Relaxed structures from a DFT study of the reaction SiH3N(CH3)2* → N(CH3)2* + SiH3* on Si-terminated NbSi2(10-12) precovered with 9.1 Cl per nm²

They can include metastable forms and reference structures, such as a clean host or a free molecule. Learned potentials proposed many of the starting structures, and made any amorphous part.

A slab (Cl14Nb27Si60), relaxed in rev-vdW-DF2 with the first 45 atoms held:
101
Lattice="14.3393 0 0 -4.658 10.7008 0 0 0 25" pbc="T T F"
Si 10.837 1.617 6
Si 6.56 2.243 6.037
Si -0.275 5.184 6
Si 9.787 5.81 6.037
Si 2.952 8.751 6
Si -1.325 9.377 6.037
Si 13.782 0.504 6.487
Si 2.67 4.071 6.487
Si 5.897 7.638 6.487
Nb 8.364 0.541 6.881
Si 4.105 1.081 6.863
Nb 11.592 4.108 6.881
Si 7.332 4.648 6.863
Nb 0.479 7.674 6.881
Si 10.559 8.215 6.863
Nb 0.284 2.986 7.313
Nb 3.511 6.553 7.313
Nb 6.738 10.12 7.313
Nb 1.702 0.082 7.744
Nb 4.929 3.648 7.744
Nb 8.156 7.215 7.744
Si 9.119 3.031 7.763
Si -1.993 6.598 7.763
Si 1.234 10.165 7.763
Si 12.238 1.901 8.138
Si 1.126 5.468 8.138
Si 4.353 9.035 8.138
Si 6.803 2.023 8.588
Si 2.526 2.649 8.626
Si 10.03 5.59 8.588
Si 5.753 6.216 8.626
Si -1.082 9.157 8.588
Si 8.981 9.783 8.626
Si 9.748 0.911 9.076
Si -1.364 4.478 9.076
Si 1.863 8.045 9.076
Nb 4.331 0.947 9.47
Si 0.071 1.487 9.451
Nb 7.558 4.514 9.47
Si 3.298 5.054 9.451
Nb 10.785 8.081 9.47
Si 6.525 8.621 9.451
Nb 10.589 3.393 9.901
Nb -0.523 6.96 9.901
Nb 2.704 10.526 9.901
Nb 12.005 0.499 10.346
Nb 0.889 4.013 10.28
Si 8.298 7.03 10.326
Nb 4.124 7.648 10.295
Si 5.099 3.464 10.356
Si -2.795 10.589 10.368
Si 8.189 2.284 10.721
Si 11.414 5.893 10.664
Si 0.326 9.401 10.693
Si 12.828 3.088 11.246
Si 5.948 5.971 11.164
Si 1.756 6.639 11.227
Si 4.954 10.224 11.24
Si 2.77 2.405 11.274
Si 9.155 9.575 11.265
Si 8.926 4.959 11.644
Si -2.192 8.444 11.682
Si 5.705 1.395 11.774
Nb 0.333 1.394 11.948
Si 10.336 1.903 12.032
Nb 6.706 8.462 11.998
Nb 3.531 4.942 12.095
Si -0.781 5.446 12.068
Si 2.589 8.903 12.089
Nb 9.794 7.334 12.43
Nb 6.649 3.795 12.514
Nb 3.34 0.099 12.569
Nb 11.148 4.462 12.788
Nb 0.094 7.967 12.844
Si 1.189 4.569 12.852
Si 4.432 7.296 12.867
Nb 8.051 0.904 12.975
Si 12.388 0.896 13
Si 7.421 6.258 13.203
Si 4.318 2.894 13.347
Si -3.77 9.901 13.308
Si 1.085 10.267 13.32
Si -2.209 6.744 13.51
Si 9.017 3.333 13.637
Si 4.497 9.377 13.838
Cl 0.479 2.805 14.114
Cl 7.271 9.763 14.157
Si 12.261 2.824 14.389
Si 3.159 5.561 14.633
Cl 3.293 1.573 14.719
Cl -1.177 9.156 14.738
Cl 8.812 6.767 14.875
Cl 1.558 7.185 14.933
Cl 5.906 3.386 14.958
Cl 6.458 0.215 15.18
Cl 9.151 1.797 15.233
Cl -4.162 10.083 15.392
Cl 4.751 6.26 15.818
Cl 4.665 9.344 15.928
Cl 2.313 4.369 16.16
Cl 12.426 2.422 16.42
